Computed values

At the DFT-r2SCAN level, the neutral calcium vacancy in tetragonal calcium palladium silicide CaPd2Si2 (I4/mmm, tetragonal) (Ca-rich) shows a defect formation enthalpy ΔHf of 3.6 eV. At the r2SCAN+rVV10 level, the neutral tin vacancy in monoclinic tin sulfide Sn3S4 (C2/m, monoclinic) (Sn-rich) shows a defect formation enthalpy ΔHf of 1.4 eV.